Simulation summary

Rb2MgMnBr6 in R-3m was studied in r2SCAN+U+rVV10, where its m* of holes parallel to the (001) plane equals 1.4 m₀. Ba3 Ga2 O6 in I4/mmm, no. 139 was studied in DFT (r2SCAN), where its m* of holes parallel to the (001) plane equals 1.0 m₀. Mg2SnNb2O8 in C2/c was studied in DFT (r2SCAN), where its hole band mass in a direction inclined at 19° to [001] equals 3.6 m₀, its effective mass of holes at 19° to the bc-plane normal equals 5.0 m₀ and its effective mass of holes in the b direction equals 11 m₀. Within r2SCAN+rVV10, C8H6N6O5 in P-1, no. 2 is found to have a hole effective mass at 13° from [101] of 4.6 m₀, an effective mass of holes at 12° to the ac-plane normal of 8.6 m₀ and an effective mass of holes at 29° to the bc-plane normal of 22 m₀. F4 Fr2 Mn1 in I4/mmm, no. 139 was studied in r2SCAN+U, where its m* of holes parallel to the (001) plane equals 26 m₀ and its c-axis hole mass mh,c equals 35 m₀. Within r2SCAN+rVV10, Cl2 I1 Na1 Sn1 in P2_1/m, no. 11 is found to have an effective mass of holes in the b direction of 2.4 m₀, a hole effective mass at 12° from [10−1] of 3.6 m₀ and a hole effective mass at 19° from [101] of 11 m₀. Within r2SCAN+rVV10, Cl3 F1 U1 in C2/m, no. 12 is found to have a hole effective mass at 11° from the normal to the ab plane of 13 m₀, an effective mass of holes in the b direction of 17 m₀ and a m* of holes at 11° from the a-axis of 33 m₀. Within DFT (r2SCAN), H5 K3 Ni1 in P4/mbm, no. 127 is found to have a m* of holes parallel to the (001) plane of 30 m₀ and a c-axis hole mass mh,c of 26 m₀. stannite Ag2CdGeSe4 was studied in r2SCAN+rVV10, where its m* of holes parallel to the (001) plane equals 0.72 m₀ and its c-axis hole mass mh,c equals 0.68 m₀. Cl5 Cs2 Tl3 in C2/m, no. 12 was studied in r2SCAN+rVV10, where its effective mass of holes at 6° to the bc-plane normal equals 1.4 m₀, its effective mass of holes in the b direction equals 6.8 m₀ and its hole band mass in a direction inclined at 6° to [001] equals 11 m₀. Within DFT (r2SCAN), langasite-type Ca3Al3NbSi2O14 is found to have a m* of holes parallel to the (001) plane of 12 m₀ and a c-axis hole mass mh,c of 2.6 m₀. Within r2SCAN+rVV10, PdS2Cl6 in P-1 is found to have a m* of holes at 2° from the a-axis of 1.2 m₀, a hole effective mass at 12° from the b axis of 16 m₀ and a hole effective mass at 10° from the normal to the ab plane of 37 m₀. Within DFT (r2SCAN), Zn3(VO)2(PO4)4 in Fmm2 is found to have a hole effective mass along the a axis of 8.2 m₀, an effective mass of holes in the b direction of 15 m₀ and a c-axis hole mass mh,c of 20 m₀. Within DFT (r2SCAN), Ba2 N1 O3 Pa1 in Immm, no. 71 is found to have a hole effective mass along the a axis of 0.36 m₀ and an effective mass of holes in the b direction of 3.9 m₀. Within r2SCAN+rVV10, Cd1 Cl6 Ir1 Rb1 in P312, no. 149 is found to have a m* of holes parallel to the (001) plane of 5.8 m₀ and a c-axis hole mass mh,c of 11 m₀. CrTiO4 in P2/c was studied in r2SCAN+U, where its hole effective mass at 9° from [10−1] equals 1.2 m₀, its hole effective mass at 3° from [101] equals 1.9 m₀ and its effective mass of holes in the b direction equals 4.5 m₀. Within r2SCAN+rVV10, Br1 Cs2 I5 Tc1 in I4mm, no. 107 is found to have a m* of holes parallel to the (001) plane of 0.62 m₀ and a c-axis hole mass mh,c of 21 m₀. Within r2SCAN+rVV10, Bi2 Se6 Sm1 Tl3 in C2/m, no. 12 is found to have a hole band mass in a direction inclined at 2° to [001] of 0.58 m₀, an effective mass of holes at 2° to the bc-plane normal of 0.95 m₀ and an effective mass of holes in the b direction of 1.3 m₀. AuRuF6 in C2/m was studied in r2SCAN+rVV10, where its hole effective mass at 8° from [10−1] equals 1.2 m₀, its effective mass of holes in the b direction equals 3.1 m₀ and its hole effective mass at 20° from [101] equals 7.8 m₀. CuC6O4N8H4 in P-1 was studied in r2SCAN+rVV10, where its m* of holes at 2° from the a-axis equals 4.7 m₀, its hole effective mass at 17° from the b axis equals 7.4 m₀ and its hole effective mass at 7° from the normal to the ab plane equals 32 m₀. C32H34B2N4O4 in P-1, no. 2 was studied in r2SCAN+rVV10, where its hole band mass in a direction inclined at 3° to [001] equals 3.4 m₀ and its m* of holes at 16° from the a-axis equals 14 m₀. Ni1 O6 Sr1 Te1 in P312, no. 149 was studied in r2SCAN+U, where its m* of holes parallel to the (001) plane equals 8.1 m₀ and its c-axis hole mass mh,c equals 4.7 m₀. Within DFT (r2SCAN), Ag3 O4 Ru1 in P4_122, no. 91 is found to have a m* of holes parallel to the (001) plane of 15 m₀ and a c-axis hole mass mh,c of 3.6 m₀. Br1 F2 Hg1 Tl1 in P2_1/m, no. 11 was studied in r2SCAN+rVV10, where its hole band mass in a direction inclined at 12° to [001] equals 1.1 m₀, its effective mass of holes in the b direction equals 1.9 m₀ and its effective mass of holes at 12° to the bc-plane normal equals 10 m₀. Ag3 As2 Fr1 K2 in R-3m, no. 166 was studied in r2SCAN+rVV10, where its m* of holes parallel to the (001) plane equals 0.48 m₀ and its c-axis hole mass mh,c equals 1.1 m₀. Within r2SCAN+rVV10, C12H8O2 in P2_1/c, no. 14 is found to have an effective mass of holes in the b direction of 3.0 m₀, a hole band mass in a direction inclined at 18° to [001] of 3.6 m₀ and an effective mass of holes at 18° to the bc-plane normal of 23 m₀. Within r2SCAN+rVV10, Be1 Cs1 Gd1 Te3 in Cmcm, no. 63 is found to have a hole effective mass along the a axis of 0.20 m₀, a c-axis hole mass mh,c of 2.4 m₀ and an effective mass of holes in the b direction of 3.0 m₀. Within DFT (r2SCAN), stannite CZTS is found to have a m* of holes parallel to the (001) plane of 0.70 m₀ and a c-axis hole mass mh,c of 0.95 m₀. Within r2SCAN+rVV10, LiTlZrBr6 in P-31c is found to have a m* of holes parallel to the (001) plane of 0.88 m₀ and a c-axis hole mass mh,c of 0.66 m₀. H2 Mg3 Na1 O12 P3 in C2/c, no. 15 was studied in DFT (r2SCAN), where its hole effective mass at 13° from [101] equals 14 m₀, its hole effective mass at 21° from [10−1] equals 28 m₀ and its effective mass of holes in the b direction equals 49 m₀. RbBa3SbO6 in R-3c was studied in DFT (r2SCAN), where its m* of holes parallel to the (001) plane equals 5.5 m₀ and its c-axis hole mass mh,c equals 12 m₀. Within DFT (r2SCAN), Ag1 Bi3 O6 in P2/m, no. 10 is found to have an effective mass of holes at 6° to the bc-plane normal of 1.4 m₀, an effective mass of holes in the b direction of 9.6 m₀ and a hole band mass in a direction inclined at 6° to [001] of 10 m₀.